HISS gives a regular Si atom (as a self-trapping site) near the interface of amorphous HfO2 on amorphous SiO2 (at a depth of 2.9 Å in amorphous SiO2 from interface 1, 4-fold coordinated by O) (remark: one site in one model; one charge is only metastable; the same calculation in HSE06 missed its lab check) a (0/-1) charge transition level above the VBM of amorphous HfO2 of 7.02 eV.